{"formula": "AlFeCoNi", "sg": "I4/mmm", "xc": "revPBE", "remark": "doubtful: it includes the strain energy of another functional's geometry", "energy of mixing ΔE_mix (reference states: Fe2CoNi and Al2CoNi, both in space group P4/mmm) [meV per atom]": -39.48}